Computed values

We ran binary-encounter-Bethe (BEB) theory on Hartree-Fock orbitals with an ωB97M-V threshold on gaseous BMe2(NEt2) (name: (diethylamino)dimethylborane) (remark: not checked against measurements) and found that its total electron-impact ionization cross section at the peak is 20.4 Å² and its electron impact energy at maximum σ_ion is 76 eV.
We ran binary-encounter-Bethe (BEB) theory on Hartree-Fock orbitals with an ωB97M-V threshold on gaseous Mo(OH) (name: hydroxomolybdenum) (remark: not checked against measurements; Hartree-Fock's electronic state may differ from DFT's) and found that its total electron-impact ionization cross section at the peak is 7.44 Å² and its electron impact energy at maximum σ_ion is 72 eV.